Computed values

Ca2H6Os in Fm-3m was studied in r²SCAN with spin-orbit coupling, where its split-off energy Δ0 at the VBM in r²SCAN equals 0.461 eV, its r2SCAN spin splitting at the valence band maximum equals 0.000 meV, its Rashba spin-orbit coupling strength at the top of the valence band in r2SCAN equals 0.00 eV Å, its CBM spin splitting (r2SCAN) equals 0.000 meV and its αR (CBM, r2SCAN) equals 0.00 eV Å.
half-Heusler AsIrZr was studied in r²SCAN with spin-orbit coupling, where its split-off energy Δ0 at the VBM in r²SCAN equals 0.672 eV, its r2SCAN spin splitting at the valence band maximum equals 2 meV, its CBM spin splitting (r2SCAN) equals 0.000 meV, its αR (CBM, r2SCAN) equals 0.00 eV Å and its valley splitting Δv of the valence band edge at the r²SCAN level equals 0.000 meV.